Crystal & System & Theory & Remark & Result \\
\hline
the reaction CH3C(CH2)CHC(CH2)(CH3)O* → dmpd* + O* on Ru(10-15) & dmpd: 2,4-dimethylpentadienyl & harmonic transition-state theory on optB88-vdW//rev-vdW-DF2 & the same calculation in rev-vdW-DF2 missed its lab check on barriers & lg(k_fwd/s⁻¹) at 200 °C 7.9; lg(k_fwd/s⁻¹) at 300 °C 8.9; lg(k_fwd/s⁻¹) at 400 °C 9.6; log10 of the site-normalized backward rate constant in s⁻¹ at unit coverages, 300 °C -7.7 \\
elementary step MoO₂Br₂* → MoOBr₂* + O* on Br-covered Mo(110) with 3.6 preadsorbed Br atoms per nm² & in-plane cell area 1.12 nm² & harmonic transition-state theory on r2SCAN+rVV10//rev-vdW-DF2 & the same calculation in rev-vdW-DF2 missed its lab check on clean surfaces' barriers; the layer rearranges into a higher form than its reference, and a lower one may exist; it may split as it lands; may be too fast, as any rise to the separated fragments isn't counted & lg(k_fwd/s⁻¹) at 200 °C 4.3; lg(k_fwd/s⁻¹) at 300 °C 5.8; lg(k_fwd/s⁻¹) at 400 °C 6.9 \\